DFT results

Crystal & System & Functional & Remark & Result \\
\hline
α-cristobalite SiO₂(101) terminated by 4.9 non-geminal single silanol groups per nm² & reaction O-SiMe3* + Sn(NMe2)4 → O-Sn(NMe2)3* + SiMe3(NMe2) (inhibitor's displacement; following O-H* + SiMe3(NMe2) → O-SiMe3* + HNMe2; the grafted Si is bonded to one O of the surface), lateral cell area of 1.63 nm² & r²SCAN+rVV10 & not checked against measurements; a lower path may exist & activation barrier (from the adsorbed state) 2.23 eV; transition-state energy (relative to the separated reactants) 0.91 eV; reverse barrier (from the adsorbed products) 1.18 eV \\
Si(001)-(2×1):H with rebonded SB steps & reaction SnH4(g) + H* → SnH3* + H2(g) (exchange with a surface group; the two bonds swap partners) at a surface Si atom that is rebonded to a step, lateral cell area of 4.73 nm² & HSE06-D3(BJ)//r²SCAN+rVV10 with a CCSD(T) cluster correction & not checked against measurements; a lower path may exist & activation barrier (from the adsorbed state) 2.53 eV; transition-state energy (relative to the separated reactants) 2.20 eV; reverse barrier (from the adsorbed products) 2.77 eV; overall barrier (largest rise from any state to a later one, desorption included) 2.53 eV \\